compound  symmetry  theory  remark  result
Al$_{2}$Mn  P6/mmm, no. 191  GGA-PBEsol  not the ground state  electronic density of states near the Fermi level (within about 0.2 eV) 0.630 states/eV per atom; average v$_{F}$ 3.283 10⁵ m/s; degree of spin polarisation around E$_{F}$ -13.41 %; largest on-site spin moment 1.698 Bohr magnetons
YAuNiGe2  I-4m2  GGA-PBEsol  -  electronic density of states near the Fermi level (within about 0.2 eV) 0.409 states/eV per atom; VRH shear modulus G 39.58 GPa; Young's modulus (Voigt–Reuss–Hill average) 107.1 GPa; elastic tensor component C$_{11}$ 164.3 GPa; elastic tensor component C$_{12}$ 78.77 GPa; elastic tensor component C$_{13}$ 105.3 GPa